| Formula | Symmetry | System | Functional | (V − V$_{0}$)/V$_{0}$ [%] |
|---|---|---|---|---|
| Cd5OTe4 | I-4m2 | at 1 GPa | DFT (r2SCAN) | -1.989 |
| tetragonal Ti$_{4}$CoCu$_{8}$Al$_{3}$ | No. 123 | at 8 GPa | DFT (r2SCAN) | -4.955 |
| rhombohedral Au$_{2}$AgSn$_{4}$ | No. 166 | at 4.5 GPa | DFT (r2SCAN) | -5.069 |
| trigonal TaWMo$_{2}$C$_{4}$ | No. 156 | at 1.5 GPa | DFT (r2SCAN) | -0.423 |